4H-silicon carbide, germanium–magnesium complex (GeSi–MgSi), Si_h–Si_k site pair, M(q = +1) = 3 μ_B, M(q = 0) = 2 μ_B by HSE06 hybrid DFT (remark: the pair isn't bound at some charges; such values missed their lab check) -> Franck–Condon energy EFC in final charge state +1, from the ground-state geometry of initial charge state 0 0.29 eV, Huang–Rhys factor S for relaxation in charge state +1 from the geometry of charge state 0 4.5, effective vibrational energy ħΩ of the charge +1 state along the +1/0 configuration coordinate 54 meV, Franck–Condon energy EFC in final charge state 0, from the ground-state geometry of initial charge state +1 0.31 eV, Huang–Rhys factor S for relaxation in charge state 0 from the geometry of charge state +1 4.5, effective vibrational energy ħΩ of the charge 0 state along the +1/0 configuration coordinate 59 meV